First-principles data

Task: estimate the r2SCAN+rVV10 result for a gain peak (mostly the rock of CH3 bonded to N; the lower in wavenumber of 2 such) in the infrared difference spectrum (after less before, reacting groups only, field normal to the surface, 20 cm-1 line width) of the step Si-H* + Hf(NEtMe)4 → Si-Hf(NEtMe)3* + HNEtMe on Si(111) with a full monolayer of H in on-top sites (1.2 nm² supercell) (remark: the product may have lower forms).
Answer: harmonic wavenumber 1118 cm-1

Task: estimate the RPBE at r2SCAN's lattice result for C_i in quartz (SiO2) (P3221) (charge -1, C1 symmetry, local vibrational mode: the highest of 2, mainly a stretch of O-C) (remark: its lab check passed, but had no case like this).
Answer: harmonic wavenumber 1284 cm-1